Simulation summary

When monoclinic C7H13NO8 (P2_1, no. 4) is calculated with r2SCAN+rVV10, the mean Bader basin volume (C) is 6.2 Å³, the mean Bader basin volume (H) is 3.9 Å³, the mean Bader basin volume (O) is 16.5 Å³ and the mean Bader basin volume (N) is 12.2 Å³.

We ran r²SCAN on rhombohedral AgMg4PdRh2 (R-3m, no. 166) and found that its colour CIELAB (L*) is 81, its colour CIELAB (a*) is 0.00, its colour CIELAB (b*) is 8 and its colour CIELAB (C*) is 8.

We ran r²SCAN on orthorhombic Br2ClMgNa (Cmcm, no. 63) and found that its distance to the next valence band is 0.11 eV.

We ran r²SCAN on tetragonal MnRh2W (P4/mmm, no. 123) and found that its resistivity times mean free path along worst axis is 10.6 ×10⁻¹⁶ Ω m² and its spin polarisation of current is -59 %.